pair of bare Cu(111) and, as its reference, amorphous SiO2 with 4.1 OH/nm², initial uptake of HfCl4 after the inhibitor tris(dimethylamino)(methyl)silane (100 Pa; a layer with a one-molecule gap in each cell wherever it stays), precursor at 10 Pa | transition-state theory on rev-vdW-DF2//r2SCAN+rVV10 (no better than guessing on published processes) (remark: this method missed its lab check on sticking probabilities; first steps on ideal surfaces, not a film's selectivity; one patch of a glass that a learned potential made; the limits are for a further step that takes 1 s or no time; the slab has a lower form; this approach missed its lab check on selectivity; uptake on SiO2 may be too high) | lower limit of log10 of the uptake rate on Cu(111) over that on SiO2 (150 °C) -8.8 | lower limit of log10 of the uptake rate on Cu(111) over that on SiO2 (250 °C) -10.1 | lower limit of log10 of the uptake rate on Cu(111) over that on SiO2 (350 °C) -10.8 | upper limit of log10 of the uptake rate on Cu(111) over that on SiO2 (150 °C) 0.0 | upper limit of log10 of the uptake rate on Cu(111) over that on SiO2 (250 °C) 0.0 | upper limit of log10 of the uptake rate on Cu(111) over that on SiO2 (350 °C) 0.2